Calculated properties

* Hg2SiS4 (I-42m): PET-OMat-S (machine-learned potential) frequency of the lowest Γ-point optical mode (negative values denote imaginary frequencies) 22.89 cm⁻¹
* L12 MnPt3 (Pm-3m): HSE12s density of electronic states g(E) within roughly 0.4 eV on either side of the Fermi level 0.437 states/eV per atom, spin polarisation near the Fermi level 7.79 %, largest local spin magnetic moment μ_spin 4.419 μ_B [measured: ordered moment 3.6 μB (Cu3Au type, for Mn, 77 K, neutron diffraction and magnetization)]
* CN6Ta5W2 (P3m1): r²SCAN a 2.938 Å, unit-cell edge length c 20.04 Å
* ordered MoSe0.5Te1.5 (P2/m), As_Se, substituted fraction x = 1/4: r²SCAN (remark: doubtful: it includes the strain energy of another functional's geometry) substitutional energy 1.36 eV
* Y-Nb-Ru compound YNb2Ru3 (P4/mmm), neutral Nb_i, cell size N_atoms = 24: r²SCAN largest host-atom relaxation distance 0.887 Å
* scandium cobalt indium germanide Sc3CoIn3Ge2 (P31m), Al_Ge, substituted fraction x = 1/6: GGA-PBEsol substitutional energy 0.60 eV
* LaPo4Y3 (Pm-3m): HISS calculated E_gap 0.00 eV
* cesium yttrium thallium selenide CsY2TlSe4 (P-6m2), (11-20) slab, slab thickness = 6.2 Å: optPBE-vdW (remark: doubtful: it includes the strain energy of another functional's geometry) specific surface energy 0.65 J m-2
* alpha-LiMgN (F-43m), (110) slab, slab thickness = 3.5 Å: r²SCAN specific surface energy 1.24 J m-2
* Zn-Al compound Zn3Al (P4/mmm): HSE06 density of electronic states g(E) within roughly 0.4 eV on either side of the Fermi level 0.273 states/eV per atom
* rubidium lithium yttrium chloride RbLi2YCl6 (R-3), (11-20) slab, slab thickness = 13.0 Å: HISS E_vac − E_VBM 8.76 eV
* niobium selenide Nb2Se (C2/m), (100) slab, slab thickness = 20.8 Å: vdW-DF-cx (remark: doubtful: it includes the strain energy of another functional's geometry) specific surface energy 1.20 J m-2
* Sc-Ir-Co compound Sc4IrCo2 (R-3m), (0001) slab, slab thickness = 14.2 Å: r²SCAN density of electronic states g(E) within roughly 0.2 eV on either side of the Fermi level 0.612 states/eV per atom
* CsTlTe (P3m1), Hg substituting for Tl, 1 in 9: GW (G0W0 from r²SCAN) (remark: doubtful) calculated largest gap near E_F 0.985 eV
* palladium tin antimonide Pd2Sn4Sb (R-3m), neutral Sn_Sb, cell size N_atoms = 28: GGA-PBEsol density of electronic states g(E) within roughly 0.4 eV on either side of the Fermi level 0.450 states/eV per atom
* As2Ge2Te5 (P-3m1), Pb_Te (next to 3 As), 20% Pb doping: GGA-PBEsol calculated HOMO-LUMO energy gap ΔE_HL 0.000 eV
* Hf2PdH2 (I4/mmm), neutral Hf vacancy, 25-atom cell, from the pure elements: r²SCAN formation enthalpy 1.54 eV
* HfZr3P4 (P3m1): AM05 density of electronic states g(E) within roughly 0.4 eV on either side of the Fermi level 0.299 states/eV per atom
* indium gold antimonide InAuSb2 (P3m1), (11-20) slab, slab thickness = 6.4 Å: r²SCAN (remark: doubtful: the gap is so narrow that the bands may be crossed or inverted) calculated E_gap 0.12 eV
* Zn-Sn-Bi compound ZnSnBi2 (I-42d): HSE06 density of electronic states g(E) within roughly 0.2 eV on either side of the Fermi level 0.024 states/eV per atom
* lithium praseodymium germanide LiPrGe (P-62m): MS0 total magnetic moment per atom 0.67 μB/atom
* Cr3Pd7 (C2/m), (100) surface, 13.5 Å film: GGA-PBEsol (remark: not the ground state) density of electronic states g(E) within roughly 0.2 eV on either side of the Fermi level 1.285 states/eV per atom, spin polarisation near the Fermi level 57.96 %, largest local spin magnetic moment μ_spin 3.305 μ_B
* strontium hafnium titanium oxide Sr4Hf2Ti2O11 (Pm): GGA-PBEsol average volume per atom 13.3 A^3/atom
* Sn2Zr3Se8 (C2/m): PET-OMAD-S (machine-learned potential) average volume per atom 26.9 A^3/atom